Simulation summary

4-layer MoS₂ with AbA CaC AcA CbC stacking, stacking written from the bottom layer up, anion sites capitalized | r2SCAN+rVV10 (remark: not checked against measurements) | areal binding energy per interlayer interface: 22.12 meV/Å² | electrostatic potential jump from the vacuum below to the vacuum above: 0.0 mV | 2D electric polarization along the upward surface normal: 0.000 pC/m
bilayer WS₂ (0° twist, sliding from AbA BcB to AbA CaC), stacking written from the bottom layer up, anion sites capitalized | r2SCAN+rVV10 (remark: not checked against measurements) | interlayer binding energy: 21.54 meV/Å² | interlayer slip barrier: 13.79 meV per unit cell | energy barrier per unit area for interlayer sliding: 1.581 meV/Å² | ideal interlayer shear strength: 436 MPa | monolayer 2D elastic constant C11: 159.1 N/m | monolayer 2D elastic constant C12: 35.3 N/m
two-quintuple-layer α-In₂Se₃ slab (tetrahedral sides adjoining the van der Waals gap) during interlayer slip from AcBbA-BcCaB to AcBbA-CaAbC, in-plane lattice strained +2% along both axes, site letters run upward, cations lowercase and anions uppercase | LDA (remark: not checked against measurements; a layer's own planes slip at some shifts, so it may keep its form only by symmetry; the LDA lacks long-range dispersion) | interlayer binding energy: 10.59 meV/Å²
5-layer stack of WSe2 in AbA BcB CbC BaB AcA stacking, stacking written from the bottom layer up, anion sites capitalized | LDA (remark: not checked against measurements; the LDA lacks long-range dispersion) | areal binding energy per interlayer interface: 12.69 meV/Å²
a parallel bilayer of BN sliding from Ab Bc to Ab Ca stacking, at -1% biaxial strain, sites lettered from the bottom, anions in capitals | optB86b-vdW (remark: not checked against measurements; sensitive to the choice of valence shells) | interlayer binding energy: 24.36 meV/Å² | interlayer slip barrier: 4.22 meV per unit cell | energy barrier per unit area for interlayer sliding: 0.788 meV/Å² | ideal interlayer shear strength: 273 MPa
4-layer stack of InSe in AbbA BccB CaaC AbbA stacking, stacking written from the bottom layer up, anion sites capitalized | r2SCAN+rVV10 (remark: not checked against measurements) | areal binding energy per interlayer interface: 14.89 meV/Å² | electrostatic potential jump from the vacuum below to the vacuum above: -1.8 mV | 2D electric polarization along the upward surface normal: -0.016 pC/m
5-layer stack of GaSe in AbbA CaaC AbbA CaaC AbbA stacking, stacking written from the bottom layer up, anion sites capitalized | r2SCAN+rVV10 (remark: not checked against measurements) | areal binding energy per interlayer interface: 15.04 meV/Å² | electrostatic potential jump from the vacuum below to the vacuum above: 0.0 mV | 2D electric polarization along the upward surface normal: 0.000 pC/m
MoSe₂ with 4 layers stacked AbA, CaC, AcA, CaC from the bottom up, stacking written from the bottom layer up, anion sites capitalized | r2SCAN+rVV10 (remark: not checked against measurements) | areal binding energy per interlayer interface: 21.99 meV/Å² | electrostatic potential jump from the vacuum below to the vacuum above: 48.8 mV | 2D electric polarization along the upward surface normal: 0.432 pC/m